DFT results

| Compound | System | Method | Remark | Mean travel of the anions relative to the cations [Å] | Effective charge of an anion over its travel [e] |
|---|---|---|---|---|---|
| wurtzite AlN with Ca on 16.7% of the cation sites and Ti on 16.7% of the cation sites | (0001) film at 0% biaxial strain, one quasi-random Al32Ca8Ti8N48 cell, uniform polarization reversal through the layered hexagonal structure | r²SCAN+rVV10 | - | 1.138 | -3.04 |
| polar orthorhombic (Pca21) ZrO2 with Er on 6.25% of the cation sites and compensating vacancies on 1.56% of the O sites | (001) film at -2% biaxial strain, one quasi-random Zr30Er2O63 cell, uniform polarization reversal with the polar and spacer layers swapping roles | r²SCAN+rVV10 | - | 0.553 | -2.05 |
| polar Pca2₁ phase of Hf0.25Zr0.75O2 with 12.5 cat.% La and compensating vacancies on 3.12% of O sites | stress-free, one quasi-random Zr21Hf7La4O62 cell, uniform polarization reversal with oxygen crossing the cation planes, through Pbcm | r²SCAN+rVV10 | the polar phase is strongly distorted; includes an atom's hop to another site | 0.851 | -1.99 |
| ZrO2:(Mg,W) in the polar Pca2₁ phase, on 6.25% and 6.25% of cation sites respectively | stress-free, one quasi-random Zr28Mg2W2O64 cell, uniform polarization reversal through the tetragonal structure | r²SCAN+rVV10 | - | 0.553 | -2.00 |
| HfO2:(Al,Ta) in the polar Pca2₁ phase, on 6.25% and 6.25% of cation sites respectively | (001) film at 0% biaxial strain, one quasi-random Hf28Al2Ta2O64 cell, uniform polarization reversal with the polar and spacer layers swapping roles | r²SCAN+rVV10 | - | 0.511 | -1.95 |
| polar Pca2₁ phase of HfO2 with 6.25 cat.% Ba and compensating vacancies on 3.12% of O sites | (001) film at 0% biaxial strain, one quasi-random Hf30Ba2O62 cell, uniform polarization reversal with oxygen crossing the cation planes, through Pbcm | r²SCAN+rVV10 | - | 0.646 | -2.06 |
| wurtzite Al0.75Sc0.25N with Zn on 8.33% of the cation sites and Hf on 8.33% of the cation sites | stress-free, one quasi-random Al28Sc12Hf4Zn4N48 cell, uniform polarization reversal through the layered hexagonal structure | r²SCAN+rVV10 | - | 1.050 | -3.02 |
| Pca2₁ ZrO2 with an uncompensated oxygen-vacancy concentration of 1.56% of the O sublattice | (111) film at +2% biaxial strain, Zr32O63 cell, uniform polarization reversal with oxygen crossing the cation planes, through Pbcm | r²SCAN+rVV10 | - | 0.754 | -2.03 |
| polar orthorhombic (Pca21) HfO2 with Sc on 12.5% of the cation sites and Mo on 6.25% of the cation sites | stress-free, one quasi-random Hf26Sc4Mo2O64 cell, uniform polarization reversal with oxygen crossing the cation planes, through Pbcm | r²SCAN+rVV10 | - | 0.720 | -2.05 |
| Hf0.5Zr0.5O2:(Ba,W) in the polar Pca2₁ phase, on 3.12% and 3.12% of cation sites respectively | stress-free, one quasi-random Hf15Zr15BaWO64 cell, uniform polarization reversal with oxygen crossing the cation planes, through Pbcm | r²SCAN+rVV10 | - | 0.700 | -2.04 |
| HfO2:(La,P) in the polar Pca2₁ phase, on 6.25% and 6.25% of cation sites respectively | stress-free, one quasi-random Hf28La2P2O64 cell, uniform polarization reversal through the tetragonal structure | r²SCAN+rVV10 | the polar phase is strongly distorted; the tetragonal structure is no minimum here, so the path may pass by others | 0.401 | -1.92 |
| ZrO2:(Ge,Ti) in the polar Pca2₁ phase, on 3.12% and 3.12% of cation sites respectively | stress-free, one quasi-random Zr30GeTiO64 cell, uniform polarization reversal through the tetragonal structure | r²SCAN+rVV10 | - | 0.518 | -1.96 |
| Sr-Ti co-doped wurtzite AlN with 12.5% Sr and 12.5% Ti on the cation sites | stress-free, one quasi-random Al36Sr6Ti6N48 cell, uniform polarization reversal through the layered hexagonal structure | r²SCAN+rVV10 | - | 1.178 | -3.03 |
| polar orthorhombic (Pca21) ZrO2 with Y on 3.12% of the cation sites and V on 3.12% of the cation sites | stress-free, one quasi-random Zr30YVO64 cell, uniform polarization reversal through the tetragonal structure | r²SCAN+rVV10 | - | 0.524 | -1.95 |
| wurtzite GaN with Li on 12.5% of the cation sites and Ta on 12.5% of the cation sites | stress-free, one quasi-random Ga36Li6Ta6N48 cell, uniform polarization reversal through the layered hexagonal structure | r²SCAN+rVV10 | - | 1.130 | -2.97 |
| HfO2:(Mg,Nb) in the polar Pca2₁ phase, on 6.25% and 12.5% of cation sites respectively | stress-free, one quasi-random Hf26Nb4Mg2O64 cell, uniform polarization reversal through the tetragonal structure | r²SCAN+rVV10 | the tetragonal structure is distorted | 0.555 | -1.96 |
| polar Pca2₁ phase of Hf0.5Zr0.5O2 with 3.12 cat.% Ba and compensating vacancies on 1.56% of O sites | (001) film at +2% biaxial strain, one quasi-random Zr16Hf15BaO63 cell, uniform polarization reversal through the tetragonal structure | r²SCAN+rVV10 | the tetragonal structure is no minimum here, so the path may pass by others | 0.472 | -1.88 |
| Be-Si co-doped wurtzite GaN with 4.17% Be and 4.17% Si on the cation sites | stress-free, one quasi-random Ga44Be2Si2N48 cell, uniform polarization reversal through the layered hexagonal structure | r²SCAN+rVV10 | - | 1.265 | -2.97 |
| polar orthorhombic (Pca21) ZrO2 with Ce on 12.5% of the cation sites | (111) film at 0% biaxial strain, one quasi-random Zr28Ce4O64 cell, uniform polarization reversal with the polar and spacer layers swapping roles | r²SCAN+rVV10 | - | 0.527 | -1.96 |
| Mg-Si co-doped wurtzite AlN with 8.33% Mg and 8.33% Si on the cation sites | (0001) film at -1% biaxial strain, one quasi-random Al40Mg4Si4N48 cell, uniform polarization reversal through the layered hexagonal structure | r²SCAN+rVV10 | - | 1.214 | -2.96 |
| polar Pca2₁ phase of ZrO2 with 6.25 cat.% La and compensating vacancies on 1.56% of O sites | (111) film at -3% biaxial strain, one quasi-random Zr30La2O63 cell, uniform polarization reversal with the polar and spacer layers swapping roles | r²SCAN+rVV10 | - | 0.548 | -1.98 |
| wurtzite ZnO alloyed with Ca at 25% of the cation sites | (0001) film at +1% biaxial strain, one quasi-random Zn36Ca12O48 cell, uniform polarization reversal through the layered hexagonal structure | r²SCAN+rVV10 | - | 1.004 | -2.06 |
| polar Pca2₁ phase of HfO2 with 12.5 cat.% Gd and compensating vacancies on 3.12% of O sites | (001) film at -2% biaxial strain, one quasi-random Hf28Gd4O62 cell, uniform polarization reversal through the tetragonal structure | r²SCAN+rVV10 | - | 0.422 | -2.06 |
| polar Pca2₁ phase of HfO2 with 6.25 cat.% Er and compensating vacancies on 1.56% of O sites | (001) film at 0% biaxial strain, one quasi-random Hf30Er2O63 cell, uniform polarization reversal with the polar and spacer layers swapping roles | r²SCAN+rVV10 | - | 0.544 | -1.95 |